- IrOs2CoRe4 in Amm2: r²SCAN magnetic moment per atom 0.00 μ_B/atom
- calcite-type GaBO3 in R-3c: PBEsol isochoric thermal pressure coefficient γV at 300 K calculated with PBEsol 3.61 MPa/K
- Y2Fe6Be11 in R-3m, no spin: r²SCAN modulus of rigidity (G) 86 GPa, Young's modulus E 214 GPa
- Na2CuBe3P3 in P63/mmc: r²SCAN+rVV10 theoretical direct band gap 1.44 eV